Computed values

| Crystal | Case | Functional | Remark | Result |
|---|---|---|---|---|
| Si3N4 with an overlayer of SiO2 | Si atom (bonded to 3 O at 1.70 to 1.74 Å; 1.7 Å from the defect's centre; 1.7 Å into the amorphous SiO2 from the interface) at an O vacancy (charge -1; spin moment 1 μB; 2.7 Å into the amorphous SiO2 from the interface) in a stack | r²SCAN ΔSCF on HSE06 geometries | atoms' shifts narrowly missed their lab check; one small model of the interface; the mean of any spin-split line; the frozen core made Si's shifts 12% too large in test molecules | Si 2p CLS vs. the same atom with the defect absent -3.35 eV |
| Ge diffusing along the Σ7 (321) grain boundary with symmetric tilt about [-111] in face-centred cubic Au | - | r²SCAN | this method missed its lab check; may depend on the cell's width | change in diffusion activation energy from bulk to boundary (direction of lowest activation energy) 0.04 eV; lowest grain-boundary diffusion activation energy relative to bulk, including the segregation energy -0.55 eV |